DFT results

MoTaN2 (P4/mmm, tetragonal) by DFT (PBEsol) -> lowest zone-center optical phonon frequency (negative if imaginary) -330.0 cm-1